When unstrained ZnSe0.5Te0.5 (alloy, F-43m) is measured, the band gap is 2.3 eV. HSE06 hybrid DFT gives ordered ZnSe0.5Te0.5 (space group No. 115) (+1.5% strain applied along the [001] axis) a computed band gap of 1.92 eV.

PET-OMAD-S (machine-learned potential) gives Ru4AlGe3 (space group No. 229) an energy of formation of -0.44 eV/atom.

r2SCAN meta-GGA gives Ti3In2Al (space group No. 123) a phonon-limited resistivity at 300 K of 21.9 μΩ cm.

HSE06 hybrid DFT gives ScIn2AlO6 (space group No. 12) an energy of formation of -2.45 eV/atom.

MACE-MPA-0 (machine-learned potential) gives LaBiO2S (space group No. 11) a shear modulus (Hill average) of 21.43 GPa, a Young's modulus (Hill average) of 57.06 GPa, a highest zone-centre vibration of the computed cell of 422.8 cm⁻¹, a Poisson's ratio (Hill average) of 0.331, a longitudinal speed of sound in a polycrystal of 3.583 km/s and a transverse speed of sound in a polycrystal of 1.800 km/s.

DFT (PBEsol) predicts that Sc2TiNbO7 (space group No. 8) has an elastic Debye temperature of 485.7 K.

DFT (PBEsol) predicts that BaCdGa3 (space group No. 119) (remark: without LO-TO splitting) has a top optical phonon of 191 cm-1.

rev-vdW-DF2 gives Pb4S2SeTe (space group P4mm) (+1.5% uniaxial strain along [100]) a computed smallest direct gap of 0.595 eV.

r2SCAN meta-GGA predicts that Zr2N (space group No. 136) has a density of states within about 0.2 eV of the Fermi level of 0.447 states/eV per atom, a Drude plasma energy (mean over directions) of 4.005 eV, a Drude plasma energy (in the basal plane) of 3.175 eV, a Drude plasma energy (along c) of 5.289 eV, a resistivity times mean free path, ρλ (mean over directions) of 14.92 10⁻¹⁶ Ω m² and a resistivity times mean free path, ρλ (in the basal plane) of 23.50 10⁻¹⁶ Ω m².

r2SCAN meta-GGA predicts that AlB3As4 (space group No. 160) (cell parameters taken from AlB3P4) has a mean distance to the nearest neighbour of 2.023 Å and a mean distance from the As site to its first shell of neighbours of 2.021 Å.

rev-vdW-DF2 predicts that BSe (space group No. 164) has a volume of 16.4 Å³/atom.

PET-OMat-S (machine-learned potential) predicts that BeZnGe2Sb3P (space group No. 1) has a shear modulus (Hill average) of 32.39 GPa, a Young's modulus (Hill average) of 80.90 GPa, a Poisson's ratio (Hill average) of 0.249, a longitudinal speed of sound in a polycrystal of 4.379 km/s, a transverse speed of sound in a polycrystal of 2.531 km/s and an elastic Debye temperature of 285.0 K.

N12 gives ordered Ga0.5Al0.5P (space group No. 160) (+1.5% biaxial strain in (0001), no Poisson relaxation) a lowest optical phonon at the zone centre (negative if imaginary) of 107.9 cm⁻¹.

HSE06 hybrid DFT gives Rb2KAu3Bi2 (space group No. 166) (under an applied pressure of 2 GPa) a computed smallest direct gap of 1.618 eV.

r2SCAN meta-GGA gives RaSrO2 (space group No. 166) a volume of 20.2 Å³/atom.

HSE06 hybrid DFT predicts that Mg2La3In (space group No. 123) (remark: doubtful: the average over energy may be far from the value at the Fermi level itself, and can even change the other way) has a density of states within about 0.2 eV of the Fermi level of 0.932 states/eV per atom.

rVV10 gives ordered Hf0.5Ti0.5SeTe (space group No. 164) (+1.5% strain along [11-20], no Poisson relaxation) a density of states within about 0.2 eV of the Fermi level of 0.523 states/eV per atom, an energy relative to the unstrained cell of 1.578 meV/atom and a uniaxial stress, positive in tension of 1.290 GPa.

r2SCAN meta-GGA predicts that TiNb (space group No. 221) has a volume of 17.3 Å³/atom.

B3PW91 predicts that CuAgHgSnS4 (space group I-4) has a computed band gap of 1.05 eV.

DFT (PBEsol) gives Mg2Cd3SeS4 (space group Cm) an energy of formation of -0.92 eV/atom.

r2SCAN+D3(BJ) gives GaSeCl (space group P21/m) a volume of 26.1 Å³/atom.

DFT (PBEsol) gives Nb5Mo3 (space group No. 123) (-2% isotropic strain within the (100) plane) a density of states within about 0.2 eV of the Fermi level of 0.716 states/eV per atom, an energy relative to the unstrained cell of 18.16 meV/atom and a mean in-plane stress, positive in tension of -8.707 GPa.

r2SCAN+SOC predicts that Ti2VMoC4 (space group R3m) has a density of states within about 0.2 eV of the Fermi level of 0.444 states/eV per atom.

HSE06 hybrid DFT gives MoAl (space group No. 51) an energy of formation of -0.11 eV/atom.

DFT (PBEsol) gives ScWN3 (space group Pmc21) a hole mass (harmonic mean over directions) of 0.837 m_e, a shear modulus (Hill average) of 70.71 GPa, a Young's modulus (Hill average) of 188.4 GPa, a Poisson's ratio (Hill average) of 0.332 and a longitudinal speed of sound in a polycrystal of 6.039 km/s.

DFT (PBEsol) gives Ag2MgGeSe2Te2 (space group No. 5) (cell parameters taken from Ag2CdGeSe2Te2) a lowest optical phonon at the zone centre (negative if imaginary) of 31.47 cm⁻¹.

PET-OMat-S (machine-learned potential) gives HfS (space group No. 194) a volume of 16.9 Å³/atom.

r2SCAN meta-GGA gives HfVC (space group No. 69) a volume of 12.3 Å³/atom.

GW (G₀W₀@HSE06) gives chalcopyrite BeSiN2 a computed band gap of 5.37 eV.

rev-vdW-DF2 gives ordered LaTe0.25Se0.75At (space group No. 8) a computed band gap of 1.97 eV.

r2SCAN meta-GGA gives ordered Ga0.75Al0.25As0.5Sb0.5 (space group No. 160) (+2% strain applied along the [1-100] axis) (remark: without LO-TO splitting) a top optical phonon of 359 cm-1.

GW (G₀W₀@HSE06) predicts that ordered In0.2Ga0.4Al0.4N (space group No. 8) has a computed band gap of 3.23 eV.